Relaxed structures from a DFT study of Nb on Si's site at the Si core of the Lomer edge dislocation in SiC (F-43m)

They can include metastable forms and reference structures, such as a clean host or a free molecule. Learned potentials proposed many of the starting structures, and made any amorphous part.

The defect in the dipole's cell (C280NbSi279, net moment 1 μB), relaxed in r2SCAN:
560
Lattice="15.3561 -15.482 -1.5404 15.3562 15.482 1.5401 0 0 12.3218" pbc="T T T"
Si 15.316 -13.821 -0.001
C 13.918 -12.653 -0.001
C 16.97 -12.724 -0.001
Si 15.748 -9.396 -0.001
Si 18.826 -9.435 0
Si 12.739 -9.321 -0.001
Si 9.73 -9.209 0.001
C 14.277 -8.265 -0.002
C 17.312 -8.3 -0.001
C 20.431 -8.347 0
C 8.188 -8.196 0.002
C 11.272 -8.209 -0.001
Si 6.646 -5.173 0.013
Si 9.734 -5.176 0.011
Si 12.735 -5.072 -0.003
Si 15.731 -4.988 -0.002
Si 18.82 -4.946 -0.001
Si 21.966 -4.877 -0.001
Si 25.121 -4.878 -0.001
C 8.197 -4.205 0.028
C 5.154 -4.095 0.032
C 11.195 -4.059 -0.004
C 14.164 -3.906 -0.002
C 17.215 -3.859 -0.001
C 20.339 -3.789 -0.001
C 26.747 -3.79 -0.001
C 23.544 -3.691 -0.001
Si 9.333 -1.038 0.005
Si 4.177 -0.68 0.001
Si 12.196 -0.679 -0.003
Si 1.125 -0.585 -0.001
Si 15.25 -0.584 -0.001
Si 18.355 -0.516 -0.001
Si 28.733 -0.516 -0.001
Si 21.551 -0.364 0
Si 25.538 -0.365 0
Si 7.038 -1.038 0.091
C 15.069 -14.907 1.539
Si 14.075 -11.565 1.539
Si 17.125 -11.63 1.538
C 18.759 -10.555 1.538
C 15.666 -10.489 1.538
C 12.679 -10.376 1.539
Si 8.189 -7.189 1.545
Si 11.277 -7.194 1.543
Si 14.288 -7.197 1.538
Si 17.324 -7.188 1.538
Si 20.434 -7.198 1.539
Si 23.544 -7.203 1.539
C 9.741 -6.189 1.548
C 12.779 -6.12 1.537
C 15.787 -6.08 1.538
C 18.867 -6.071 1.539
C 21.989 -6.032 1.539
Si 11.125 -3.021 1.539
Si 14.04 -2.822 1.538
Si 17.096 -2.758 1.539
Si 20.256 -2.665 1.539
Si 26.832 -2.666 1.54
Si 23.544 -2.536 1.54
C 9.605 -2.054 1.54
C 3.931 -1.763 1.54
C 12.444 -1.76 1.537
C 15.464 -1.671 1.539
C 18.559 -1.611 1.54
C 28.529 -1.612 1.54
C 21.772 -1.479 1.54
C 25.317 -1.48 1.54
Si 6.235 1.446 1.546
Si 10.139 1.437 1.537
Si 3.05 1.599 1.539
Si 13.326 1.596 1.538
Si 16.417 1.66 1.539
Si 19.439 1.757 1.54
Si 27.65 1.757 1.54
Si 22.255 2.085 1.541
Si 24.833 2.085 1.541
C 8.186 2.418 1.539
C 4.78 2.663 1.541
C 11.594 2.656 1.538
C 14.761 2.755 1.539
C 17.815 2.828 1.54
C 20.701 3.047 1.541
C 26.387 3.047 1.54
C 23.544 3.321 1.541
Si 6.622 5.954 1.541
Si 9.754 5.95 1.54
Si 12.902 6.039 1.539
Si 15.982 6.082 1.54
Si 18.993 6.16 1.541
Si 22.002 6.273 1.542
C 8.188 7.116 1.54
C 11.299 7.132 1.54
C 14.416 7.176 1.54
C 17.452 7.213 1.541
C 20.46 7.273 1.542
Si 12.909 10.533 1.54
Si 15.993 10.488 1.541
C 14.513 11.62 1.54
C 17.56 11.568 1.542
C 6.639 -6.187 1.55
Si 8.19 -3.183 1.558
Si 5.246 -3.029 1.557
C 6.768 -2.062 1.593
Si 18.979 10.388 1.555
Si 15.315 -13.82 3.079
C 13.917 -12.653 3.08
C 16.97 -12.724 3.079
Si 15.749 -9.397 3.078
Si 18.825 -9.434 3.076
Si 12.741 -9.323 3.08
Si 9.731 -9.211 3.082
C 14.279 -8.267 3.077
C 17.312 -8.3 3.077
C 20.431 -8.347 3.078
C 8.189 -8.201 3.084
C 11.275 -8.214 3.082
Si 6.649 -5.17 3.088
Si 9.73 -5.17 3.085
Si 12.738 -5.076 3.078
Si 15.732 -4.988 3.079
Si 18.821 -4.946 3.079
Si 21.966 -4.877 3.079
Si 25.122 -4.877 3.08
C 8.19 -4.189 3.091
C 5.175 -4.071 3.092
C 11.2 -4.065 3.077
C 14.165 -3.908 3.078
C 17.215 -3.859 3.079
C 20.34 -3.789 3.08
C 26.749 -3.79 3.08
C 23.544 -3.691 3.08
Si 7.039 -1.038 3.101
Si 9.339 -1.041 3.078
Si 4.18 -0.678 3.08
Si 12.198 -0.679 3.078
Si 1.127 -0.584 3.08
Si 15.25 -0.584 3.079
Si 18.355 -0.516 3.08
Si 28.734 -0.516 3.08
Si 21.551 -0.364 3.08
Si 25.538 -0.364 3.08
C 5.898 0.381 3.08
C 10.478 0.376 3.076
C 2.801 0.515 3.079
C 13.576 0.514 3.078
C 16.664 0.575 3.08
C 19.761 0.672 3.08
C 27.328 0.672 3.08
C 22.726 1.068 3.081
C 24.363 1.068 3.081
Si 8.188 3.585 3.079
Si 4.907 3.77 3.079
Si 11.467 3.763 3.078
Si 14.607 3.848 3.079
Si 17.657 3.916 3.08
Si 20.609 4.098 3.081
Si 26.48 4.099 3.08
Si 23.544 4.286 3.081
C 6.596 4.79 3.079
C 9.779 4.787 3.079
C 12.97 4.921 3.079
C 16.065 4.989 3.08
C 19.053 5.105 3.081
C 22.014 5.268 3.082
C 25.075 5.268 3.081
Si 11.296 8.28 3.079
Si 14.403 8.287 3.08
Si 17.437 8.276 3.086
Si 20.455 8.288 3.087
C 18.943 9.348 3.092
C 9.743 9.449 3.08
C 12.863 9.407 3.08
C 15.94 9.395 3.081
Si 14.635 12.722 3.08
Si 17.689 12.656 3.08
C 16.268 13.81 3.08
C 15.068 -14.907 4.62
Si 14.075 -11.565 4.62
Si 17.123 -11.628 4.618
C 15.664 -10.488 4.619
C 18.754 -10.548 4.614
C 12.679 -10.376 4.621
Si 8.19 -7.188 4.624
Si 11.277 -7.193 4.621
Si 14.291 -7.199 4.618
Si 17.326 -7.19 4.618
Si 20.435 -7.199 4.619
Si 23.544 -7.204 4.619
C 6.641 -6.184 4.626
C 9.74 -6.186 4.622
C 12.784 -6.125 4.616
C 15.79 -6.082 4.618
C 18.868 -6.072 4.619
C 21.989 -6.032 4.619
Si 8.188 -3.178 4.626
Si 5.253 -3.02 4.625
Si 11.128 -3.023 4.616
Si 14.043 -2.824 4.618
Si 17.097 -2.759 4.619
Si 20.257 -2.665 4.62
Si 26.832 -2.666 4.62
Si 23.544 -2.536 4.62
C 9.607 -2.054 4.613
C 6.772 -2.048 4.62
C 3.932 -1.761 4.62
C 12.448 -1.762 4.617
C 15.466 -1.671 4.619
C 18.56 -1.611 4.62
C 28.53 -1.612 4.62
C 21.772 -1.479 4.62
C 25.317 -1.48 4.62
Si 6.232 1.445 4.614
Si 10.144 1.436 4.616
Si 3.049 1.6 4.619
Si 13.328 1.597 4.619
Si 16.418 1.661 4.62
Si 19.439 1.757 4.621
Si 27.65 1.758 4.62
Si 22.256 2.085 4.621
Si 24.834 2.085 4.621
C 8.186 2.416 4.618
C 4.778 2.665 4.617
C 11.596 2.657 4.617
C 14.762 2.756 4.619
C 17.816 2.828 4.621
C 20.702 3.047 4.622
C 26.388 3.047 4.621
C 23.545 3.322 4.622
Si 9.753 5.95 4.618
Si 6.622 5.954 4.618
Si 12.902 6.039 4.619
Si 15.98 6.079 4.621
Si 18.992 6.158 4.623
Si 22.003 6.271 4.624
C 8.188 7.116 4.619
C 11.299 7.131 4.619
C 14.416 7.175 4.62
C 17.45 7.209 4.624
C 20.459 7.268 4.625
Si 18.992 10.401 4.627
Si 12.91 10.533 4.62
Si 15.998 10.49 4.621
C 14.516 11.621 4.62
C 17.566 11.572 4.621
C 11.209 -4.073 6.15
Si 7.051 -1.027 6.142
Si 9.348 -1.042 6.15
Si 4.901 3.782 6.149
Si 15.314 -13.82 6.16
C 13.917 -12.653 6.16
C 16.968 -12.722 6.159
Si 15.749 -9.397 6.16
Si 18.826 -9.437 6.158
Si 12.739 -9.321 6.162
Si 9.73 -9.209 6.163
C 14.278 -8.266 6.16
C 17.313 -8.301 6.159
C 20.431 -8.348 6.159
C 8.188 -8.197 6.165
C 11.272 -8.209 6.163
Si 6.652 -5.165 6.164
Si 9.732 -5.169 6.16
Si 12.744 -5.08 6.155
Si 15.735 -4.99 6.159
Si 18.822 -4.947 6.159
Si 21.967 -4.877 6.16
Si 25.121 -4.878 6.16
C 8.196 -4.189 6.162
C 5.17 -4.074 6.157
C 14.17 -3.91 6.158
C 17.218 -3.86 6.159
C 20.341 -3.789 6.16
C 26.748 -3.79 6.16
C 23.544 -3.691 6.16
Si 4.179 -0.677 6.155
Si 12.205 -0.682 6.157
Si 1.126 -0.584 6.16
Si 15.254 -0.585 6.159
Si 18.357 -0.516 6.16
Si 28.733 -0.516 6.16
Si 21.552 -0.364 6.161
Si 25.538 -0.364 6.161
C 5.899 0.386 6.153
C 10.485 0.376 6.153
C 2.801 0.516 6.159
C 13.58 0.513 6.158
C 16.666 0.575 6.16
C 19.763 0.672 6.161
C 27.328 0.673 6.16
C 22.726 1.068 6.161
C 24.363 1.068 6.161
Si 8.187 3.589 6.155
Si 11.469 3.765 6.156
Si 14.608 3.849 6.16
Si 17.657 3.915 6.162
Si 20.609 4.098 6.163
Si 26.48 4.099 6.162
Si 23.545 4.286 6.163
C 6.595 4.794 6.156
C 9.78 4.788 6.157
C 12.972 4.922 6.158
C 16.066 4.989 6.161
C 19.054 5.105 6.163
C 22.014 5.267 6.164
C 25.075 5.268 6.163
Si 11.296 8.28 6.159
Si 14.404 8.287 6.16
Si 17.44 8.278 6.162
Si 20.458 8.29 6.165
C 9.743 9.449 6.16
C 12.864 9.407 6.16
C 15.941 9.395 6.16
C 18.948 9.353 6.163
Si 14.636 12.722 6.16
Si 17.691 12.657 6.16
C 16.268 13.81 6.16
C 6.769 -2.077 7.61
C 15.061 -14.907 7.7
Si 14.075 -11.565 7.701
Si 17.124 -11.63 7.7
C 18.758 -10.554 7.7
C 15.665 -10.489 7.7
C 12.679 -10.376 7.701
Si 8.188 -7.183 7.704
Si 11.274 -7.187 7.703
Si 14.289 -7.197 7.7
Si 17.325 -7.19 7.7
Si 20.435 -7.2 7.7
Si 23.544 -7.204 7.7
C 6.64 -6.176 7.707
C 9.735 -6.176 7.705
C 12.78 -6.12 7.7
C 15.789 -6.082 7.7
C 18.867 -6.072 7.7
C 21.989 -6.033 7.7
Si 8.204 -3.159 7.691
Si 5.242 -3.026 7.691
Si 11.15 -3.031 7.686
Si 14.051 -2.825 7.698
Si 17.101 -2.759 7.699
Si 20.258 -2.665 7.7
Si 26.831 -2.666 7.7
Si 23.544 -2.536 7.7
C 9.643 -2.064 7.667
C 3.916 -1.768 7.689
C 12.463 -1.763 7.696
C 15.473 -1.672 7.699
C 18.563 -1.612 7.7
C 28.527 -1.612 7.7
C 21.773 -1.48 7.701
C 25.317 -1.48 7.701
Si 10.16 1.433 7.694
Si 6.239 1.486 7.666
Si 3.047 1.603 7.697
Si 13.334 1.595 7.699
Si 16.42 1.66 7.701
Si 19.44 1.757 7.702
Si 27.649 1.757 7.701
Si 22.256 2.085 7.702
Si 24.834 2.085 7.702
C 8.175 2.429 7.696
C 4.77 2.687 7.683
C 11.6 2.662 7.695
C 14.765 2.757 7.7
C 17.817 2.828 7.702
C 20.702 3.047 7.703
C 26.387 3.047 7.702
C 23.545 3.321 7.703
Si 9.753 5.949 7.699
Si 6.621 5.953 7.698
Si 12.903 6.039 7.699
Si 15.982 6.082 7.702
Si 18.993 6.16 7.704
Si 22.003 6.273 7.704
C 8.188 7.115 7.699
C 11.299 7.131 7.699
C 14.416 7.176 7.7
C 17.453 7.213 7.703
C 20.46 7.272 7.705
Si 18.99 10.4 7.7
Si 12.91 10.533 7.7
Si 15.996 10.488 7.699
C 14.515 11.62 7.7
C 17.562 11.568 7.698
Si 15.314 -13.821 9.24
C 13.917 -12.653 9.241
C 16.971 -12.724 9.24
Si 15.748 -9.396 9.24
Si 18.826 -9.437 9.241
Si 12.739 -9.321 9.241
Si 9.729 -9.208 9.243
C 14.277 -8.265 9.24
C 17.313 -8.301 9.24
C 20.431 -8.348 9.241
C 8.187 -8.196 9.244
C 11.271 -8.209 9.242
Si 6.648 -5.158 9.245
Si 9.724 -5.156 9.241
Si 12.737 -5.074 9.24
Si 15.733 -4.989 9.24
Si 18.821 -4.947 9.24
Si 21.966 -4.877 9.24
Si 25.121 -4.878 9.24
C 8.182 -4.16 9.245
C 5.175 -4.057 9.248
C 11.199 -4.059 9.238
C 14.166 -3.908 9.239
C 17.216 -3.86 9.24
C 20.34 -3.789 9.24
C 26.748 -3.79 9.24
C 23.544 -3.691 9.24
Si 9.405 -1.025 9.186
Si 4.135 -0.7 9.229
Si 12.221 -0.678 9.234
Si 1.114 -0.586 9.24
Si 15.259 -0.585 9.239
Si 18.358 -0.516 9.241
Si 28.73 -0.516 9.24
Si 21.552 -0.364 9.241
Si 25.537 -0.364 9.241
C 10.538 0.384 9.231
C 2.783 0.515 9.239
C 5.782 0.528 9.227
C 13.595 0.513 9.239
C 16.671 0.575 9.241
C 19.764 0.672 9.242
C 27.325 0.672 9.241
C 22.726 1.068 9.242
C 24.363 1.068 9.242
Si 8.184 3.594 9.239
Si 4.906 3.774 9.239
Si 11.468 3.763 9.239
Si 14.608 3.849 9.24
Si 17.658 3.916 9.242
Si 20.61 4.098 9.243
Si 26.479 4.099 9.242
Si 23.545 4.286 9.243
C 6.594 4.795 9.239
C 9.779 4.788 9.239
C 12.971 4.921 9.24
C 16.066 4.99 9.241
C 19.054 5.106 9.243
C 22.014 5.268 9.244
C 25.075 5.268 9.243
Si 11.296 8.279 9.24
Si 14.404 8.287 9.24
Si 17.442 8.282 9.243
Si 20.459 8.294 9.245
C 9.743 9.448 9.24
C 12.863 9.407 9.24
C 15.941 9.396 9.241
C 18.951 9.359 9.244
Si 14.632 12.721 9.24
Si 17.682 12.651 9.236
C 16.263 13.809 9.24
Nb 6.969 -1.018 9.374
C 15.069 -14.907 10.781
Si 14.075 -11.565 10.781
Si 17.124 -11.63 10.781
C 18.756 -10.551 10.784
C 15.665 -10.489 10.78
C 12.678 -10.376 10.781
Si 8.187 -7.183 10.783
Si 11.273 -7.188 10.78
Si 14.288 -7.196 10.78
Si 17.325 -7.19 10.78
Si 20.434 -7.199 10.781
Si 23.544 -7.204 10.781
C 6.64 -6.175 10.785
C 9.734 -6.176 10.781
C 12.778 -6.119 10.78
C 15.787 -6.081 10.78
C 18.867 -6.072 10.781
C 21.988 -6.032 10.781
Si 8.198 -3.202 10.818
Si 5.208 -3.059 10.821
Si 11.12 -3.014 10.774
Si 14.041 -2.823 10.779
Si 17.096 -2.759 10.78
Si 20.256 -2.665 10.781
Si 26.83 -2.666 10.781
Si 23.544 -2.536 10.781
C 9.586 -2.038 10.776
C 3.918 -1.767 10.786
C 12.444 -1.759 10.777
C 15.465 -1.671 10.78
C 18.56 -1.612 10.781
C 28.526 -1.612 10.781
C 21.772 -1.48 10.781
C 25.316 -1.48 10.781
Si 10.151 1.429 10.774
Si 6.255 1.482 10.806
Si 3.05 1.599 10.782
Si 13.331 1.595 10.779
Si 16.419 1.66 10.781
Si 19.44 1.757 10.782
Si 27.65 1.757 10.781
Si 22.256 2.085 10.782
Si 24.833 2.085 10.782
C 8.18 2.436 10.784
C 4.778 2.68 10.793
C 11.596 2.657 10.78
C 14.764 2.756 10.781
C 17.816 2.828 10.782
C 20.702 3.047 10.783
C 26.387 3.047 10.782
C 23.545 3.321 10.783
Si 9.753 5.949 10.78
Si 6.621 5.953 10.781
Si 12.902 6.039 10.78
Si 15.982 6.082 10.781
Si 18.993 6.161 10.783
Si 22.002 6.273 10.784
C 8.188 7.115 10.781
C 11.299 7.131 10.78
C 14.416 7.176 10.781
C 17.453 7.214 10.782
C 20.46 7.273 10.784
Si 18.992 10.405 10.783
Si 12.909 10.533 10.781
Si 15.995 10.488 10.781
C 14.514 11.62 10.781
C 17.562 11.571 10.78
C 6.738 -2.162 10.996
C 5.898 0.381 12.327
C 10.474 0.377 12.319
C 2.801 0.515 12.321
C 13.574 0.513 12.32
C 16.664 0.575 12.321
C 19.761 0.672 12.322
C 27.328 0.672 12.321
C 22.726 1.068 12.322
C 24.363 1.068 12.322
Si 8.189 3.594 12.325
Si 4.905 3.779 12.329
Si 11.467 3.763 12.32
Si 14.607 3.849 12.321
Si 17.657 3.916 12.322
Si 20.609 4.099 12.323
Si 26.479 4.099 12.322
Si 23.544 4.286 12.323
C 6.596 4.795 12.324
C 9.781 4.79 12.323
C 12.971 4.921 12.32
C 16.066 4.99 12.322
C 19.054 5.106 12.323
C 22.014 5.268 12.324
C 25.075 5.268 12.323
Si 11.296 8.28 12.321
Si 14.404 8.287 12.321
Si 17.44 8.281 12.322
Si 20.458 8.294 12.324
C 9.743 9.449 12.321
C 12.863 9.407 12.321
C 15.94 9.396 12.322
C 18.949 9.358 12.324
Si 14.631 12.721 12.321
Si 17.677 12.651 12.322
C 16.261 13.809 12.321
